Calculations on orthorhombic Ru2NiAl3 [Cmmm] with HSE06 yield a N(E) within ~0.2 eV of EF of 0.173 states/eV per atom. With r²SCAN+SOC, we obtain for tetragonal ordered CdSn0.5Si0.5Bi2 [I-4] a N(E) within ~0.2 eV of EF of 0.097 states/eV per atom. With WC, we obtain for rhombohedral La2RhAu [R3m] a N(E) within ~0.2 eV of EF of 0.563 states/eV per atom and an average vF of 3.303 10⁵ m/s. With r²SCAN, we obtain for tetragonal WPt2 [I4/mmm] (remark: doubtful: the average over energy may be far from the value at the Fermi level itself, and can even change the other way) a N(E) within ~0.2 eV of EF of 0.495 states/eV per atom. Calculations on rhombohedral Hf3Bi2 [R-3m] with HSE06 yield a N(E) within ~0.2 eV of EF of 0.451 states/eV per atom. With GGA-PBEsol, we obtain for orthorhombic TiPd2 [Immm] a N(E) within ~0.2 eV of EF of 0.557 states/eV per atom, an average vF of 3.854 10⁵ m/s, a direction-averaged Drude plasma frequency of 4.343 eV and a direction-averaged resistivity scaling figure of merit (ρ0λ) of 12.56 10⁻¹⁶ Ω m². With GGA-PBEsol, we obtain for orthorhombic Sr2AgAl [Amm2] a N(E) within ~0.2 eV of EF of 0.851 states/eV per atom, an average vF of 3.919 10⁵ m/s, a modulus of rigidity (Hill average) of 8.92 GPa, a VRH Young's modulus of 24.29 GPa, a direction-averaged Drude plasma frequency of 3.881 eV and a direction-averaged resistivity scaling figure of merit (ρ0λ) of 16.34 10⁻¹⁶ Ω m². With GGA-PBEsol, we obtain for tetragonal Mg3Y4Al [P4/mmm] a N(E) within ~0.2 eV of EF of 0.959 states/eV per atom, a modulus of rigidity (Hill average) of 26.74 GPa, a VRH Young's modulus of 67.82 GPa, an elastic stiffness constant C11 of 65.87 GPa, an elastic stiffness constant C12 of 37.02 GPa and an elastic stiffness constant C13 of 43.09 GPa.